DFT results

r2SCAN+SOC predicts that Bi$_2$Ge$_3$Se$_6$ [R3m] (remark: The undoped crystal's own electrons and holes change the coefficient by 10 μV/K or more up to 10²⁰ per cm³ at 300 K, up to 10²¹ at 600 K and up to 10²¹ at 900 K, and the second set's often at heavier doping and lower temperature too. Those values, of which some even have their sign reversed, hang on the overlap, and on giving electrons and holes the same relaxation time. r2SCAN can close a real gap. HSE06 gives these bands no gap) has a undoped Seebeck coefficient (300 K) of -2 μV/K, a undoped Seebeck coefficient (600 K) of -7 μV/K and a undoped Seebeck coefficient (900 K) of -10 μV/K.
r2SCAN+SOC gives PdSnSe$_4$ [C2/m] (remark: The undoped crystal's own electrons and holes change the coefficient by 10 μV/K or more up to 10¹⁹ per cm³ at 300 K, up to 10¹⁹ at 600 K and up to 10²⁰ at 900 K, and the second set's often at heavier doping and lower temperature too. Those values, of which some even have their sign reversed, hang on the gap, and on giving electrons and holes the same relaxation time. r2SCAN usually makes a gap too narrow. HSE06 gives these bands a gap of 0.32 eV) a undoped Seebeck coefficient (best conducting, 300 K) of 65 μV/K, a undoped Seebeck coefficient (best conducting, 600 K) of 50 μV/K, a undoped Seebeck coefficient (best conducting, 900 K) of 43 μV/K, a undoped Seebeck coefficient (second, 300 K) of -204 μV/K, a undoped Seebeck coefficient (second, 600 K) of -157 μV/K and a undoped Seebeck coefficient (second, 900 K) of -109 μV/K.
HSE06+SOC predicts that Ba$_5$Hf$_4$S$_{13}$ [I4/mmm] has a undoped Seebeck coefficient (a, 900 K) of -557 μV/K.
r2SCAN+SOC predicts that pyrite FeS2 [Pa-3] (remark: The undoped crystal's own electrons and holes change the coefficient by 10 μV/K or more up to 10¹⁸ per cm³ at 600 K and up to 10²⁰ at 900 K, and the second set's often at heavier doping and lower temperature too. Those values, of which some even have their sign reversed, hang on the gap, and on giving electrons and holes the same relaxation time. r2SCAN usually makes a gap too narrow; The holes are so heavy that they may hop rather than move in bands, which the calculation assumes) has a undoped Seebeck coefficient (600 K) of -637 μV/K and a undoped Seebeck coefficient (900 K) of -415 μV/K.
r2SCAN+SOC gives Y$_3$In$_3$ZrSe$_8$ [R$\bar{3}$m] (remark: The undoped crystal's own electrons and holes change the coefficient by 10 μV/K or more up to 10¹⁸ per cm³ at 300 K, up to 10¹⁹ at 600 K and up to 10¹⁹ at 900 K, and the second set's often at heavier doping and lower temperature too. Those values hang on the gap, and on giving electrons and holes the same relaxation time. r2SCAN usually makes a gap too narrow. HSE06 gives these bands a gap of 0.48 eV) a undoped Seebeck coefficient (a, 300 K) of -51 μV/K, a undoped Seebeck coefficient (a, 600 K) of -33 μV/K, a undoped Seebeck coefficient (a, 900 K) of -20 μV/K, a undoped Seebeck coefficient (c, 300 K) of 451 μV/K, a undoped Seebeck coefficient (c, 600 K) of 289 μV/K and a undoped Seebeck coefficient (c, 900 K) of 234 μV/K.
r2SCAN+SOC predicts that As2Se3 [P-1] has a undoped Seebeck coefficient (900 K) of -157 μV/K.
r2SCAN+SOC predicts that Ta$_2$PtSe$_7$ [C2/m] (remark: The undoped crystal's own electrons and holes change the coefficient by 10 μV/K or more up to 10²⁰ per cm³ at 300 K, up to 10²¹ at 600 K and up to 10²¹ at 900 K, and the second set's often at heavier doping and lower temperature too. Those values, of which some even have their sign reversed, hang on the overlap, and on giving electrons and holes the same relaxation time. r2SCAN can close a real gap. HSE06 gives these bands no gap) has a undoped Seebeck coefficient (300 K) of -8 μV/K, a undoped Seebeck coefficient (600 K) of -11 μV/K and a undoped Seebeck coefficient (900 K) of -11 μV/K.
r2SCAN+SOC gives ordered Na$_{0.5}$Li$_{1.5}$Si$_3$ [Pnma] (remark: The undoped crystal's own electrons and holes change the coefficient by 10 μV/K or more up to 10¹⁸ per cm³ at 300 K, up to 10¹⁹ at 600 K and up to 10²⁰ at 900 K, and the second set's often at heavier doping and lower temperature too. Those values hang on the gap, and on giving electrons and holes the same relaxation time. r2SCAN usually makes a gap too narrow. HSE06 gives these bands a gap of 0.47 eV) a undoped Seebeck coefficient (a, 300 K) of 374 μV/K, a undoped Seebeck coefficient (a, 600 K) of 196 μV/K, a undoped Seebeck coefficient (a, 900 K) of 141 μV/K, a undoped Seebeck coefficient (b, 300 K) of -340 μV/K, a undoped Seebeck coefficient (b, 600 K) of -223 μV/K and a undoped Seebeck coefficient (b, 900 K) of -190 μV/K.